Computed values

rhombohedral F₃In [No. 167]
functional: MS2
calculated bandgap energy: 4.65 eV
experiment: band gap = 8.2 eV